DFT results

NaYSi4 (I-4m2)
functional: r2SCAN
shear modulus: 40 GPa
Young's modulus: 103 GPa

Mg27TeSe26 (Fm-3m)
functional: r2SCANh
theoretical band gap with spin-orbit coupling: 2.68 eV
density: 4.23 g/cm³
energy above competing phases: 19 meV/atom

RaSr7Nb16O32 (Cm)
functional: r2SCANh
theoretical band gap: 1.75 eV

MoCrP2 (P63/mmc)
functional: r2SCAN
volume: 14.3 Å³ per atom